Simulation summary

In3PtMn2 (No. 123), keeping the Mn2NiIn3 lattice / r²SCAN / near-Fermi-level density of states (DOS, window half-width ≈ 0.2 eV): 0.463 states/eV per atom / spin polarization near the Fermi level: -37.69 % / maximum local spin moment: 3.612 μB
VMoNb2S8 (No. 25) / r2SCAN+D3(BJ)-ATM (remark: doubtful) / spin polarization near the Fermi level: -23.15 %